Formula  Symmetry  Case  Functional  Remark  Result
GaAs  #216  V_Ga at the Ga core of the vacancy-type Frank partial, (111) stacking fault bounded by a 1/3⟨111⟩ partial running along ⟨110⟩, minimum-energy core found, linear defect density 1 per 16.0 Å  r2SCAN meta-GGA  this method missed its lab check in Si; includes the potential of a charged line, which depends on the cell; may include the metastable core's own relaxation  binding energy to the dislocation (positive = attractive) at a Fermi level 0.09 eV above the VBM 2.85 eV; binding energy to the dislocation (positive = attractive) at a Fermi level 0.85 eV above the VBM 2.00 eV
Si  #227  perfect 60° dislocation with an interstitial Be at its core,, Burgers vector 1/2⟨110⟩, line along ⟨110⟩, glide plane (111), core structure: glide set, with a 5/7 ring and its core atoms paired along the line, one defect per 15.4 Å of line  HSE06 on r2SCAN geometries  the same calculation in r2SCAN missed its lab check  binding energy to the dislocation (positive = attractive) at a Fermi level 0.23 eV above the VBM 0.86 eV; binding energy to the dislocation (positive = attractive) at a Fermi level 0.73 eV above the VBM 1.54 eV
SiC  #186  Si-site Fe at the Si-core 30° partial (Shockley type, basal plane), 4H polytype, Burgers vector 1/3⟨1-100⟩, line along ⟨11-20⟩, glide plane (0001), core structure: glide set, with its core atoms paired along the line, one defect per 12.3 Å of line  r2SCAN meta-GGA  this method missed its lab check in Si  binding energy to the dislocation (positive = attractive) at a Fermi level 0.44 eV above the VBM 1.76 eV; binding energy to the dislocation (positive = attractive) at a Fermi level 2.44 eV above the VBM 0.65 eV
Ta  #229  substitutional Zr (Ta site) at the 1/2⟨111⟩ dislocation of edge character, dislocation with b = 1/2⟨111⟩ lying along ⟨112⟩ in the (110) slip plane, defect–image distance 8.0 Å along the line  DFT (PBEsol)  the same calculation in r2SCAN missed its lab check  binding energy to the dislocation (positive = attractive) 0.62 eV